Computed values

[harmonic transition-state theory on r2SCAN+rVV10//rev-vdW-DF2] CH₃OH* dissociation into CH₃* and OH* on F-precovered Mo(110) (10.7 F/nm²), in-plane cell area 1.12 nm² (remark: the same calculation in rev-vdW-DF2 missed its lab check on clean surfaces' barriers; the layer has a lower arrangement that the search missed; counts from the reactant's rearranged layer; the top may be too high, as its layer is in a higher form than the reactant's; any barrier to entering the layer is left out): log10 of the reactive sticking probability at 300 °C, assuming no blocking by the layer = -0.4
[harmonic transition-state theory on optB88-vdW//rev-vdW-DF2] NH₃* → NH₂* + H* on Ru(0001) precovered with 2.0 CH₂CHCHCH₂/nm², in-plane cell area 1.02 nm² (remark: the same calculation in rev-vdW-DF2 missed its lab check on clean surfaces' barriers; any barrier to entering the layer is left out): log10 of the reactive sticking probability at 300 °C, assuming no blocking by the layer = -4.3